DFT results

Task: estimate the r2SCAN result for tetragonal NaTaO3 (P4/mbm).
Answer: field gradient Vzz (Na) 1.07 ×10²¹ V/m², field gradient's asymmetry (Na) 0.43, quadrupole coupling size (Na) 2.69 MHz, highest NQR line (Na) 1.38 MHz, field gradient Vzz (Ta) 0.56 ×10²¹ V/m² and field gradient's asymmetry (Ta) 0.00